Calculated properties

Calculations on a Ti atom (bonded to 4 N, and to Ru of the surface) of intact adsorbed Ti(NMe2)4 on bare Ru(0001) surface (adsorbate coverage of 0.99 per nm²) with r2SCAN on r2SCAN+rVV10 geometries yield a Bader effective charge of titanium in the ground state of 1.89 e, a QTAIM charge of Ti in the presence of the core hole, including the hole's charge of 1.53 e and a ΔN_Bader of the adsorbate (core-hole state minus ground state, overestimates charge transfer) of 1.08.
With r2SCAN on r2SCAN+rVV10 geometries, we obtain for a Ti atom (in C6H18N3Ti; bonded to 3 N, and to 2 W of the surface) of the adsorbed product of the step Ti(NMe2)4 → Ti(NMe2)3* + NMe2* on bare W(110) surface (adsorbate coverage of 0.88 per nm²) (remark: the product may have lower forms) a Bader effective charge of titanium in the ground state of 1.62 e, a QTAIM charge of Ti in the presence of the core hole, including the hole's charge of 1.23 e and a ΔN_Bader of the adsorbate (core-hole state minus ground state, overestimates charge transfer) of 1.19.